{"formula": "monoclinic gallium oxide", "case": "Ga vacancy defect complexed with a substitutional Be impurity at the Ga site (Vac_Ga–Be_Ga), charge -1, spin 1/2, on the Ga site with 4 O at a mean 1.84 Å and the Ga site with 6 O at a mean 2.00 Å, about C1 symmetry, nucleus: Ga with 6 O at 1.89 to 2.20 Å, 2.2 Å from the atom with the most spin", "xc": "DD-PBE0 on HSE06 geometries", "remark": "this charge is never the stable one; the ground state is unsure; the isotropic part lacks core polarization", "Fermi contact term for ⁶⁹Ga [MHz]": -18.4, "b(⁶⁹Ga) (axial hf term, A∥ = a + 2b) [MHz]": 1.29}
{"formula": "wurtzite GaN", "sg": "P63mc", "case": "N on Ga's site, charge -2, spin 1, about C1 symmetry, nucleus: Ga with 4 N at 1.93 to 1.96 Å, 5.55 Å from the atom with the most spin", "xc": "DD-PBE0 on HSE06 geometries", "remark": "the state is in doubt; the ground state is unsure; the isotropic part lacks core polarization", "Fermi contact term for ⁶⁹Ga [MHz]": 8.84, "b(⁶⁹Ga) (axial hf term, A∥ = a + 2b) [MHz]": 0.59}